Calculations on HfMoRe [Imma] with isotropic Eliashberg theory in PBEsol yield a T_c (isotropic Migdal–Eliashberg) of 4.1 K.
Calculations on LaCoIn₅ [P4/mmm] with isotropic Eliashberg theory in PBEsol yield a T_c (isotropic Migdal–Eliashberg) of 0.0 K.
With isotropic Eliashberg theory in PBEsol, we obtain for MgRh₂Tl [Fm3̄m] a T_c (isotropic Migdal–Eliashberg) of 0.0 K.
Calculations on LiIn2 [F-43m] with isotropic Eliashberg theory in PBEsol yield a T_c (isotropic Migdal–Eliashberg) of 1.0 K.